Computed values

crystal; case; method; remark; thermochemical threshold energy at 0 K [eV]
reaction SF3Br(g) + e⁻ → SF3⁻(g) + Br(g); -; r2SCAN-D4//ωB97X-D3(BJ); not checked against measurements; -0.85
gas-phase dissociative ionization e⁻ + Ir(NMe2) → Ir + NMe2⁺ + 2 e⁻; -; ωB97M-V//ωB97X-D3(BJ); "not checked against measurements; a ground state's spin is unsure; the ion is taken intact, though it has a lower isomer"; 11.56
the gas-phase ion-pair formation e⁻ + AlCl3(AsH3) → AlCl3⁻ + AsH3⁺ + e⁻; -; r2SCAN-D4//ωB97X-D3(BJ); not checked against measurements; 8.89
gas-phase ion-pair formation e⁻ + CF2=CFCH=CH2 → CH2CHCCF2⁺ + F⁻ + e⁻; parent molecule: 1,1,2-trifluoro-1,3-butadiene; CCSD(T)//ωB97X-D3(BJ); not checked against measurements; 10.13